Q: What does DFT-PBEsol give for Sc2HfIr2 in P-3m1 (remark: without LO-TO splitting)?
A: The top zone-centre optical mode is 258 cm⁻¹.

Q: What does HSE06+D3 give for ordered W0.5Mo0.5Se2 in Cm (under 6 GPa pressure)?
A: The first-shell W bond distance (max.) is 2.494 Å and the volumetric strain is -9.941 %.